amorphous InGaZnO$_4$, In atom (bonded to 5 O; 2.90 Å from the defect) at an O vacancy holding two H (charge +2; as one H on metal and a hydroxyl; the missing O was bonded to 1 In, 1 Ga and 1 Zn; nearest metals Zn at 1.9 Å, Ga at 2.0 Å, In at 2.5 Å, Ga at 2.7 Å and Ga at 3.1 Å)
functional: LAK on r2SCAN geometries
remark: such values missed their lab check, which had only other elements; a learned potential made the glass; the sign means little, as η is near 1
¹¹⁵In C_Q: -189 MHz

rock salt AlN with Zn on 25% of the cation sites and W on 8.33% of the cation sites, stress-free, one quasi-random Al32Zn12W4N48 cell
functional: HSE06 on r2SCAN+rVV10 geometries
remark: not checked against measurements
valence band edge relative to the wurtzite VBM, with levels aligned at the anions: -0.66 eV
conduction band minimum relative to that of the wurtzite phase, anion-aligned: 0.17 eV

F on O's site in amorphous Ga2O3, at an O site originally bonded to Ga at 1.86 Å, Ga at 1.94 Å, Ga at 2.05 Å, Ga at 2.08 Å
functional: DFT-r2SCAN
remark: a learned potential made the glass; not checked against measurements; one site in one model; the ion has left its site, so it's more like an interstitial near a neutral vacancy; a lower form of another sort isn't counted
(+/-) level's depth below the conduction band minimum: -0.18 eV

oxygen-deficient ferroelectric o-phase ZrO$_2$ (Pca2_1), uncompensated, O-site vacancy fraction 3.12%, mechanically free Zr$_{32}$O$_{62}$ cell, single-domain switching by way of Pbcm, oxygen traversing the cation layers
functional: r2SCAN+rVV10
remark: this method missed its lab check; real films switch at far lower fields
intrinsic coercive field from the maximum slope of the switching path, forward: 12.1 MV/cm
intrinsic coercive field for backward switching, from the steepest slope of the energy path: 12.0 MV/cm